Q: What does HSE06 give for a neutral vacant O site (Va_O) (site 1 of 4) in Sn2La5O12 (space group C2/m) (38-atom host supercell, chemical potentials taken from the elemental phases) (remark: doubtful: it includes the strain energy of another functional's geometry)?
A: The formation energy is -1.35 eV.

Q: What does HSE06 give for a neutral vacant Sc site (Va_Sc) (next to 1 As, 3 Bi and 2 P) in Sc4PAsBi2 (space group P2/m) (32-atom host supercell, chemical potentials taken from the elemental phases) (remark: doubtful: it includes the strain energy of another functional's geometry)?
A: The formation energy is 3.63 eV.

Q: What does PBEsol give for a neutral vacant Mn site (Va_Mn) (next to 2 Fe, 4 Mn and 8 Ni) in Ni5FeMn4 (space group C2/m) (30-atom host supercell, chemical potentials taken from the elemental phases)?
A: The formation energy is 1.35 eV.

Task: estimate the r2SCAN result for neutral Pt on the W site (Pt_W) (next to 4 Cu and 8 Pt) in CuPt4CoW2 (space group P4/mmm) (32-atom host supercell, chemical potentials taken from the elemental phases).
Answer: formation energy -2.08 eV

Task: estimate the r2SCAN result for a neutral C interstitial (C_i) in AlPtLu (space group Pnma) (24-atom host supercell, chemical potentials taken from the elemental phases).
Answer: formation energy 1.44 eV

Q: What does r2SCAN give for neutral In on the P site (In_P) (site 2 of 3) in In2PAs (space group Pmm2) (32-atom host supercell, chemical potentials taken from the elemental phases) (remark: doubtful)?
A: The formation energy is 2.49 eV.

Task: estimate the PET-OMAD-S (machine-learned potential) result for a neutral Ru-on-Pt antisite in Sc3RuPt2 (space group P4/mmm) (24-atom cell, from the pure elements).
Answer: formation energy 1.23 eV

Task: estimate the MS-B86bl result for a neutral vacant Pd site (Va_Pd) (site 5 of 5) in AlPd14Hf (space group P4/mmm) (32-atom host supercell, chemical potentials taken from the elemental phases) (remark: doubtful: it includes the strain energy of another functional's geometry).
Answer: formation energy 1.63 eV

Task: estimate the SG4 result for a neutral vacant Cu site (Va_Cu) (site 3 of 3) in Al2Cu3Ti5 (space group P3m1) (40-atom host supercell, chemical potentials taken from the elemental phases) (remark: doubtful: it includes the strain energy of another functional's geometry).
Answer: formation energy 1.44 eV

Task: estimate the HSE06 result for a neutral Al-on-Pt antisite (8-fold site) in Y2TiPt3Al4 (space group P-4m2) (30-atom cell, from the pure elements) (remark: doubtful: it includes the strain energy of another functional's geometry).
Answer: formation energy 1.50 eV

Task: estimate the HSE06 result for a neutral vacant Nb site (Va_Nb) in NbAlO4 (space group F-43m) (24-atom host supercell, chemical potentials taken from the elemental phases) (remark: doubtful: it includes the strain energy of another functional's geometry).
Answer: formation energy 19.75 eV

Task: estimate the vdW-DF3-opt1 result for neutral Rh on the Ag site (Rh_Ag) in Ga2AgRh2 (space group P4/mbm) (30-atom host supercell, chemical potentials taken from the elemental phases) (remark: doubtful: it includes the strain energy of another functional's geometry).
Answer: formation energy 0.21 eV

Task: estimate the AM05 result for a neutral vacant Pt site (Va_Pt) (site 3 of 4) in AuPt9V2 (space group P4/mmm) (24-atom host supercell, chemical potentials taken from the elemental phases) (remark: doubtful: it includes the strain energy of another functional's geometry).
Answer: formation energy 2.01 eV

Task: estimate the SevenNet-0 (machine-learned potential) result for a neutral O vacancy (site 10 of 14) in α-Y2Si2O7 (space group P-1) (44-atom cell, from the pure elements).
Answer: formation energy 6.24 eV

Q: What does LDA give for a neutral vacant In site (Va_In) (site 3 of 4) in Al2In4P5Sb (space group P1) (48-atom host supercell, chemical potentials taken from the elemental phases) (remark: doubtful: it includes the strain energy of another functional's geometry)?
A: The formation energy is 4.21 eV.

Task: estimate the PBEsol result for a neutral vacant Ir site (Va_Ir) (4-fold site) in Ir3MnLa2Si4 (space group P-4m2) (30-atom host supercell, chemical potentials taken from the elemental phases).
Answer: formation energy 2.96 eV

Task: estimate the PET-OMat-S (machine-learned potential) result for neutral interstitial In (In_i) in In4Rh (space group P2/m) (30-atom host supercell, In-rich regime).
Answer: formation energy 0.09 eV

Task: estimate the r2SCAN+D3(BJ) result for a neutral vacant Sb site (Va_Sb) (site 3 of 3) in ScSb3Se4Te2 (space group P1) (30-atom host supercell, chemical potentials taken from the elemental phases).
Answer: formation energy 1.85 eV

Q: What does MACE-MPA-0 (machine-learned potential) give for a neutral Zn-on-Mg antisite in MgRh2ZnGa2 (space group P-3m1) (36-atom cell, from the pure elements)?
A: The formation energy is 0.61 eV.

Q: What does SevenNet-l3i5 (machine-learned potential) give for neutral interstitial W (W_i) in W2Ti2N3 (space group I4/mmm) (35-atom host supercell, chemical potentials taken from the elemental phases)?
A: The formation energy is 5.18 eV.

Q: What does r2SCAN give for a neutral vacant Rh site (Va_Rh) in PtRhY (space group Imma) (36-atom host supercell, chemical potentials taken from the elemental phases)?
A: The formation energy is 2.10 eV.

Q: What does optB86b-vdW give for a neutral vacant W site (Va_W) in WTa4C2N3 (space group P3m1) (40-atom host supercell, chemical potentials taken from the elemental phases) (remark: doubtful: it includes the strain energy of another functional's geometry)?
A: The formation energy is 5.16 eV.

Task: estimate the HSE06 result for a neutral vacant Si site (Va_Si) in Au6LaSi2 (space group P4/mmm) (36-atom host supercell, chemical potentials taken from the elemental phases) (remark: doubtful: it includes the strain energy of another functional's geometry).
Answer: formation energy 1.30 eV

Task: estimate the SevenNet-l3i5 (machine-learned potential) result for neutral interstitial As (As_i) in BiLa4As2 (space group P2_1/m) (28-atom host supercell, chemical potentials taken from the elemental phases).
Answer: formation energy -0.87 eV

Task: estimate the PBEsol result for a neutral Ga vacancy in Zn2Ga2Al3 (space group P-1) (28-atom cell, from the pure elements).
Answer: formation energy 0.39 eV

Task: estimate the HSE06 result for a neutral vacant Mg site (Va_Mg) (next to 4 Mg and 12 Zn) in Zn8ScMg3 (space group P3m1) (36-atom host supercell, chemical potentials taken from the elemental phases) (remark: doubtful: it includes the strain energy of another functional's geometry).
Answer: formation energy 1.15 eV

Q: What does PET-OMat-S (machine-learned potential) give for a neutral vacant Nb site (Va_Nb) (next to 3 Nb and 5 Ru) in RuNb2 (space group P-3m1) (54-atom host supercell, Ru-rich regime)?
A: The formation energy is 2.37 eV.

Q: What does r2SCAN+rVV10 give for neutral Al on the Mn site (Al_Mn) in AlAu2Mn (space group P6_3/mmc) (32-atom host supercell, chemical potentials taken from the elemental phases)?
A: The formation energy is 0.23 eV.

Task: estimate the HSE06 result for a neutral vacant Te site (Va_Te) (site 2 of 3) in Sc5Te8 (space group C2/m) (26-atom host supercell, Sc-rich regime) (remark: doubtful: it includes the strain energy of another functional's geometry).
Answer: formation energy -1.46 eV

Q: What does MS-B86bl give for neutral Al on the La site (Al_La) in Al3AuPd4La2 (space group P-4m2) (40-atom host supercell, chemical potentials taken from the elemental phases) (remark: doubtful: it includes the strain energy of another functional's geometry)?
A: The formation energy is 2.39 eV.

Q: What does PET-OMAD-S (machine-learned potential) give for a neutral vacant N site (Va_N) in AgIrBa2N (space group P4/mmm) (30-atom host supercell, chemical potentials taken from the elemental phases)?
A: The formation energy is 3.46 eV.

Q: What does mBEEF give for neutral Hf on the Ta site (Hf_Ta) (site 2 of 3) in Ta5HfC6 (space group P-3m1) (48-atom host supercell, chemical potentials taken from the elemental phases) (remark: doubtful: it includes the strain energy of another functional's geometry)?
A: The formation energy is -1.26 eV.